First-principles data

Formula & Space group & System & experimental value & Theory & Remark & E$_{f}$ [eV/atom] \\
\hline
C$_{2}$SiTi & P3m1 & P3m1-ordered, unlike-pair fraction 38% & - & PET-OMat-S (machine-learned potential) & - & -0.12 \\
anatase-type tin dioxide & - & - & SnO2 (rutile, P42/mnm): formation enthalpy -138.8 kcal/mol & DFT (PBEsol) & doubtful: the pseudopotential, basis or grid may have caused an error & -1.42 \\